rev-vdW-DF2 gives CH₂CH₂CCCHCHC on Ir(211) (remark: this method missed its lab check) a formation energy w.r.t. CH₄(g) + H₂(g) of 5.65 eV.
r2SCAN+rVV10//rev-vdW-DF2 predicts that adsorbed CH₃CCH₃ on Si-terminated tetragonal WSi₂(112) (remark: the same calculation in rev-vdW-DF2 missed its lab check) has a formation energy w.r.t. CH₄(g) + H₂(g) of 2.03 eV.
r2SCAN+rVV10//rev-vdW-DF2 gives adsorbed CH₃N on the Si-terminated (111) surface of CoSi₂ at a preadsorbed Si coverage of 13.5 atoms nm⁻² (simulation cell of 1.12 nm² in the surface plane) (remark: the same calculation in rev-vdW-DF2 missed its lab check on clean surfaces; the surface itself rearranges) a ΔE_form with CH₄, NH₃ and H₂ gases as the energy reference of 0.13 eV and a change in E_ads with respect to the pristine surface (positive = less strongly bound) of -1.07 eV.
optB88-vdW//rev-vdW-DF2 predicts that RuO[MeC(NMe)2] on the Ru(101̄1) surface (Me-amd: N,N'-dimethylacetamidinate) (remark: the same calculation in rev-vdW-DF2 missed its lab check) has a formation energy relative to Ru(s), CH₄(g), NH₃(g), H₂O(g) and H₂(g) of 2.29 eV.
DD-PBE0 predicts that one added water molecule (whole or as two hydroxyls) in amorphous Ga-Zn oxide (Ga:Zn = 1:2) (at a site beside a void where it rests at charge 0 as two hydroxyls, with O bonded to Ga at 1.92 Å, Zn at 2.13 Å, Zn at 2.16 Å, and O bonded to Ga at 1.86 Å, Zn at 2.16 Å, Fermi level at the conduction band minimum, against water vapour) (remark: a learned potential made the glass; not checked against measurements, and a related check on crystals missed; without dispersion; one site in one model) has a defect formation energy E^f[X^q] for q = 0 of -0.80 eV.
rev-vdW-DF2 predicts that NiO(tmeda) adsorbed on Ni(111) (tmeda: tetramethylethylenediamine) (remark: this method missed its lab check) has a formation energy relative to Ni(s), CH₄(g), NH₃(g), H₂O(g) and H₂(g) of 4.27 eV.
optB88-vdW//rev-vdW-DF2 predicts that RhO(EtCp) adsorbed on Rh(111) (remark: the same calculation in rev-vdW-DF2 missed its lab check) has a ΔE_form (ref. Rh(s), CH₄(g), H₂O(g), H₂(g)) of 6.28 eV.
HSE06 predicts that H interstitial defect in a low-density amorphous InGaZnO₄ network (5.24 g cm⁻³) (mean over 3 sites with 1 In + 1 Ga + 1 Zn around the hydroxyl's O, Fermi level at the conduction band minimum, against ½H2) (remark: a learned potential made the glass; not checked against measurements) has a defect formation energy E^f[X^q] for q = +1 of -0.55 eV.